Compound	Case	Theory	Remark	log₁₀ of the rate coefficient in cm³ molecule⁻¹ s⁻¹ at 100 °C in the high-pressure limit	log₁₀ of the rate coefficient in cm³ molecule⁻¹ s⁻¹ at 200 °C in the high-pressure limit	log₁₀ of the rate coefficient in cm³ molecule⁻¹ s⁻¹ at 300 °C in the high-pressure limit	log₁₀ of the rate coefficient in cm³ molecule⁻¹ s⁻¹ at 400 °C in the high-pressure limit
the gas-phase silylation WF6 + SiH2Cl2 → W(SiHCl2)F5 + HF	-	transition-state theory with Eckart tunneling on PW6B95-D3(BJ)//ωB97X-D3(BJ)	not checked against measurements	-42.4	-36.5	-32.6	-29.8
gas-phase reaction C6H5NH2 + Si(O)(OSiH3)2 → Si(OH)(OSiH3)2(NHC6H5)	second reactant: a molecular model of a silanone, which is an Si=O; surface modeled: silica	transition-state theory with Eckart tunneling on PW6B95-D3(BJ)//ωB97X-D3(BJ)	not checked against measurements; in ωB97M-V at 300 °C it's limited by collisions, so only an upper bound; overstated, as the saddle lies below the reactants	-9.5	-9.5	-9.5	-9.9
the gas-phase protolysis Co(CH2CHCH2)(CO)3 + N2H4 → Co(NH2NH)(CO)3 + CH3CHCH2	-	transition-state theory with Eckart tunneling on PBE0-D3(BJ)//ωB97X-D3(BJ)	the same calculation in ωB97M-V missed its lab check on rates	-26.0	-23.6	-22.0	-20.8
vapor-phase oxidative addition (OA) step Ni(PF3)3 + HCl → NiHCl(PF3)3	-	transition-state theory with Eckart tunneling on r²SCAN-D4//ωB97X-D3(BJ)	the same calculation in ωB97M-V missed its lab check on rates; may be far slower at low pressure	-10.8	-11.3	-11.7	-11.9
gas-phase reaction Si(CH3)3(N(CH3)2) + SiF(OSiH3)3 → SiF(CH3)3 + Si(OSiH3)3(N(CH3)2)	second reactant: a molecular model of a fluoride; surface modeled: silica	transition-state theory with Eckart tunneling on PW6B95-D3(BJ)//ωB97X-D3(BJ)	not checked against measurements	-28.5	-26.3	-24.8	-23.7
gas-phase abstraction Ru(EtCp)2 + CH3 → Ru(cyclo[C(CHCH3)CHCHCHCH])(EtCp) + CH4	-	transition-state theory with Eckart tunneling on PBE0-D3(BJ)//ωB97X-D3(BJ)	not checked against measurements	-16.4	-15.7	-15.3	-14.9
gas-phase insertion Pt(CH3)3Cp + SiH2 → Pt(SiH2CH3)(CH3)2Cp	-	transition-state theory with Eckart tunneling on r²SCAN-D4//ωB97X-D3(BJ)	the same calculation in ωB97M-V missed its lab check on rates; may be far slower at low pressure	-12.0	-12.7	-13.0	-13.2
the gas-phase reaction MoOF4 + Si(OCH3)(OSiH3)3 → MoO(CH3O)F3 + SiF(OSiH3)3	second reactant: a molecular model of a methoxy group; surface modeled: silica	transition-state theory with Eckart tunneling on r²SCAN-D4//ωB97X-D3(BJ)	not checked against measurements; overstated, as the saddle lies below the reactants	-17.9	-17.8	-17.6	-17.4
gas-phase ligand exchange Ir(EtCp)(chd) + Al(CH3)3 → Ir(CH3)(chd) + Al(EtCp)(CH3)2	chd: 1,3-cyclohexadiene	transition-state theory with Eckart tunneling on PW6B95-D3(BJ)//ωB97X-D3(BJ)	not checked against measurements; in ωB97M-V at 300 °C it's limited by the products' separation, so only an upper bound	-32.6	-27.4	-24.3	-22.8
gas-phase protolysis Ir(MeCp)(cod) + HI → Ir(cod)I + MeCpH	MeCpH: 1-methylcyclopentadiene, cod: 1,5-cyclooctadiene	transition-state theory with Eckart tunneling on PW6B95-D3(BJ)//ωB97X-D3(BJ)	the same calculation in ωB97M-V missed its lab check on rates	-22.2	-20.5	-19.4	-18.6
gas-phase reaction WF6 + Si(OH)2(OSiH3)2 → W(OSi(OH)(OSiH3)2)F5 + HF	second reactant: a molecular model of a geminal silanol; surface modeled: silica	transition-state theory with Eckart tunneling on r²SCAN-D4//ωB97X-D3(BJ)	not checked against measurements	-22.3	-21.0	-20.1	-19.5
gas-phase reaction Mo(cyclo[CH2CHCHCHCHCHCH])(CO)2 + Si(OH)2(OSiH3)2 → MoH(cyclo[CH2CHCHCHCHCHCH])(OSi(OH)(OSiH3)2)(CO)2	second reactant: a molecular model of a geminal silanol; surface modeled: silica	transition-state theory with Eckart tunneling on r²SCAN-D4//ωB97X-D3(BJ)	not checked against measurements; overstated, as the saddle lies below the reactants	-13.5	-14.3	-14.7	-15.0
the gas-phase ligand exchange GeCl4 + BH3 → GeHCl3 + BH2Cl	-	transition-state theory with Eckart tunneling on PBE0-D3(BJ)//ωB97X-D3(BJ)	not checked against measurements	-16.9	-16.0	-15.4	-15.0
gas-phase reaction SiHCl3 + HN(CH3)2 → SiCl3N(CH3)2 + H2	-	transition-state theory with Eckart tunneling on CCSD(T)//ωB97X-D3(BJ)	the same calculation in ωB97M-V missed its lab check on rates	-32.2	-28.7	-26.3	-24.6
the gas-phase ligand exchange RuCl2(CO)3 + BH3 → RuHCl(CO)3 + BH2Cl	-	transition-state theory with Eckart tunneling on ωB97M-V//ωB97X-D3(BJ)	not checked against measurements; in ωB97M-V at 300 °C it's limited by collisions, so only an upper bound; overstated, as the saddle lies below the reactants	-9.2	-9.2	-9.1	-9.1
gas-phase reaction Rh(CH2CHCH2)3 + H2O2 → Rh(CH2CHCH2)2(OOH) + CH3CHCH2	-	transition-state theory with Eckart tunneling on r²SCAN-D4//ωB97X-D3(BJ)	the same calculation in ωB97M-V missed its lab check on rates	-17.3	-16.8	-16.4	-16.1
oxidative addition reaction Rh(Me-amd)(CO)2(g) + NH3(g) → RhH(Me-amd)(NH2)(CO)2(g)	Me-amd: N,N'-dimethylacetamidinate	transition-state theory with Eckart tunneling on r²SCAN-D4//ωB97X-D3(BJ)	the same calculation in ωB97M-V missed its lab check on rates; may be far slower at low pressure	-34.8	-30.4	-27.4	-25.3
the gas-phase reaction Si(OCH3)3(CH2CH2CH3) + Si(O)(OSiH3)3 → Si(OCH3)3(CH2CH2CH2) + Si(OH)(OSiH3)3	second reactant: a molecular model of a non-bridging oxygen, which is an Si-O radical; surface modeled: silica	transition-state theory with Eckart tunneling on PW6B95-D3(BJ)//ωB97X-D3(BJ)	not checked against measurements; overstated, as the saddle lies below the reactants	-13.0	-14.0	-14.6	-15.0
gas-phase reaction WF6 + HI → WF5I + HF	-	transition-state theory with Eckart tunneling on r²SCAN-D4//ωB97X-D3(BJ)	the same calculation in ωB97M-V missed its lab check on rates; part of the path wasn't followed, so the barrier may be higher	-28.2	-24.9	-22.7	-21.2
gas-phase reaction SiCl(CH3)3 + HCl → SiCl2(CH3)2 + CH4	-	transition-state theory with Eckart tunneling on PBE0-D3(BJ)//ωB97X-D3(BJ)	the same calculation in ωB97M-V missed its lab check on rates	-33.1	-28.9	-26.2	-24.2
vapor-phase oxidative addition (OA) step Pt(CH3)2 + CH3OH → PtH(CH3O)(CH3)2	-	transition-state theory with Eckart tunneling on ωB97M-V//ωB97X-D3(BJ)	this method missed its lab check on rates; may be far slower at low pressure	-24.4	-22.2	-20.8	-19.7
the gas-phase protolysis Ga(CH3)3 + H2O2 → Ga(CH3)2(OOH) + CH4	-	transition-state theory with Eckart tunneling on ωB97M-V//ωB97X-D3(BJ)	this method missed its lab check on rates	-18.7	-17.7	-17.0	-16.4
the gas-phase protolysis NbCl5 + (CH3)2NNH2 → Nb(CH3N(CH3)NH)Cl4 + HCl	-	transition-state theory with Eckart tunneling on PW6B95-D3(BJ)//ωB97X-D3(BJ)	the same calculation in ωB97M-V missed its lab check on rates; overstated, as the saddle lies below the reactants	-13.6	-14.0	-14.1	-14.2
gas-phase silylation reaction Ta(CH3)3Cl2 + Si2H6 → Ta(SiH3)(CH3)3Cl + SiH3Cl	-	transition-state theory with Eckart tunneling on ωB97M-V//ωB97X-D3(BJ)	not checked against measurements	-40.6	-35.3	-31.8	-29.4